First-principles data

We ran PBEsol on trigonal CdMgNF (P3m1, #156) (+1.5% (0001) biaxial strain) and found that its calculated VBM–CBM gap is 0.00 eV.

When zinc-blende InP (F-43m) (+1% biaxial strain in the (001) plane) is calculated with HSE06, the calculated VBM–CBM gap is 0.92 eV. When unstrained InP (zincblende, F-43m) is measured, the band gap is 1.29 eV (300 K).

When tetragonal CoSr2TeO6 (I4/m, #87) is calculated with r2SCAN (remark: doubtful: the run may have ended in a false, metastable or unconverged electronic or spin state), the calculated VBM–CBM gap is 0.00 eV.

When cubic ordered Sn0.5Si0.5O2 (F-43m, #216) (at a pressure of 2 GPa) is calculated with r2SCAN0, the calculated VBM–CBM gap is 6.25 eV.

We ran HSE06@PBE on orthorhombic Sn3HfO8 (Cmmm, #65) and found that its calculated VBM–CBM gap is 3.71 eV.

We ran r2SCAN on HfWMo2N4 (C2/m) (+3% biaxial strain in the (001) plane) and found that its calculated VBM–CBM gap is 0.00 eV.

We ran PBEsol on cubic Tl2SeBr6 (Fm-3m, #225) and found that its calculated VBM–CBM gap is 1.42 eV.

We ran r2SCAN+rVV10 on trigonal ordered HfS1.5Se0.5 (P3m1, #156) and found that its calculated VBM–CBM gap is 0.94 eV.

We ran TPSS on rhombohedral In2AlScO6 (R3, #146) (+2.4% (10-10) biaxial strain) and found that its calculated VBM–CBM gap is 2.53 eV.

When orthorhombic Sn2Cu2AuAg3 (Amm2, #38) (at a pressure of 20 GPa) is calculated with PBE+D3, the calculated VBM–CBM gap is 0.00 eV.

We ran GW (G₀W₀@LDA) on InAl2AsP2 (Cm) and found that its calculated VBM–CBM gap is 2.13 eV.

When tetragonal potassium calcium triiodide (P4/mbm, #127) is calculated with r2SCAN, the calculated VBM–CBM gap is 4.29 eV.

We ran HSE06@PBE on rhombohedral Y3LaO6 (R3, #146) and found that its calculated VBM–CBM gap is 5.92 eV.

When orthorhombic Bi3Rb2 (Fmmm, #69) is calculated with r2SCAN, the calculated VBM–CBM gap is 0.00 eV.

When a freestanding sheet of diphosphorus triselenide (ΔL/L0 = +2% along the in-plane direction orthogonal to a shortest lattice vector, other dimensions clamped) is calculated with PBE, the calculated VBM–CBM gap is 1.81 eV.

When rhombohedral ordered Sc0.5Al0.5N (R-3m, #166) is calculated with HSEsol, the calculated VBM–CBM gap is 1.79 eV.

We ran PBEsol on hexagonal ordered InGa0.5Al0.5S3 (P-6m2, #187) and found that its calculated VBM–CBM gap is 0.35 eV.

We ran PBEsol on cubic Co7Zr4Ge6 (Im-3m, #229) (-1.6% (001) biaxial strain) and found that its calculated VBM–CBM gap is 0.00 eV.

We ran r2SCAN+D4 on trigonal Cd3H4O5 (P-3m1, #164) and found that its calculated VBM–CBM gap is 1.43 eV.

When trigonal CdPbSe2 (P3m1, #156) is calculated with PBE, the calculated VBM–CBM gap is 1.03 eV.

We ran GW (G₀W₀@PBE) on orthorhombic perovskite barium metatitanate and found that its calculated VBM–CBM gap is 4.01 eV. Measurements on BaTiO3 (P4mm) find a band gap of 3.25 eV.

When rhombohedral ReMoS4 (R3m, #160) (at a pressure of 3 GPa) is calculated with vdW-DF-cx, the calculated VBM–CBM gap is 0.00 eV.

We ran PBE+D3(BJ) on monoclinic ordered Hf0.5Zr0.5S2 (P2/m, #10) (at the lattice parameters of HfTiS4) and found that its calculated VBM–CBM gap is 0.29 eV.

We ran PBE+D3 on trigonal Zn2CaP2 (P-3m1, #164) (-1.5% (11-20) biaxial strain) and found that its calculated VBM–CBM gap is 0.58 eV.